Computed values

| formula | space group | functional | modulus of rigidity [GPa] | elastic modulus [GPa] |
|---|---|---|---|---|
| Hf₂NiN₂ | P3̄m1, no. 164 | r2SCAN | 29 | 82 |
| Ag₂Ca₃Li₅ | P4/mbm, no. 127 | r2SCAN | 10 | 27 |